Calculated properties

Task: estimate the r2SCAN+rVV10 result for the Tl5Se2I(112) surface [I4/mcm] (terminated by half a plane of Tl, with Tl beneath).
Answer: outer atoms move out from slab middle (Tl) -0.11 Å

Task: estimate the r2SCAN+rVV10 result for the C24H28Nd2O26(110) surface [P-1] (terminated by O (out of 4 O), with 3 H (out of CH4O), CHO (out of CH4O), 3 O (out of 4 O) and H beneath).
Answer: outer atoms move out from slab middle (O) -0.04 Å

Task: estimate the r2SCAN meta-GGA result for the (010) surface of Cu2Nb8O21 [C2/m] (ending in half a plane of Cu over 6 O).
Answer: outer atoms move out from slab middle (Cu) -1.08 Å

Task: estimate the r2SCAN meta-GGA result for the (10-10) surface of LaPdTl [P-62m] (ending in half a plane of LaPdTl over Tl).
Answer: outer atoms move out from slab middle (Pd) -0.40 Å, outer atoms move out from slab middle (Tl) 0.18 Å and outer atoms move out from slab middle (La) -0.30 Å

Task: estimate the r2SCAN meta-GGA result for the (100) surface of CaIrIn2Ga2 [Pmma] (ending in half a plane of Ga over In).
Answer: outer atoms move out from slab middle (Ga) -0.26 Å

Q: What does r2SCAN meta-GGA give for the (110) surface of FeCoGa [I4mm] (ending in FeCoGa over FeCoGa)?
A: The outer atoms move out from slab middle (Fe) is -0.04 Å, the outer atoms move out from slab middle (Co) is -0.05 Å and the outer atoms move out from slab middle (Ga) is 0.25 Å.

Task: estimate the r2SCAN meta-GGA result for the CaBiCuS3(10-1) surface [P2_1/m] (Ca-terminated, with S beneath).
Answer: outer atoms move out from slab middle (Ca) -0.56 Å

Q: What does r2SCAN meta-GGA give for the CaSi(PO4)2(001) surface [C2/m] (terminated by half a plane of Ca, with O beneath)?
A: The outer atoms move out from slab middle (Ca) is -0.40 Å.